Calculated properties

Calculations on Ga2Al3P5 in Cm (+1.5% uniaxial strain along [100], other dimensions held) with DFT-PBEsol yield a median of the optical transition energies of 4.487 eV, an E_strain of 2.250 meV atom⁻¹ and a uniaxial tensile stress (negative in compression) of 2.445 GPa.
Calculations on In4SnS4 in Pa-3, #205 with DFT-r2SCAN yield an effective mass of electrons of 0.18 m₀.
With optPBE-vdW, we obtain for Ru2Cu7 in Immm, #71 (remark: doubtful: it includes the strain energy of another functional's geometry) an enthalpy of formation of 0.1 eV/atom.
Calculations on Ta2Mn3Al in Cmmm, #65 with DFT-r2SCAN (remark: doubtful: the run may have ended in a false, metastable or unconverged electronic or spin state) yield a volume per atom of 15 Å³/atom.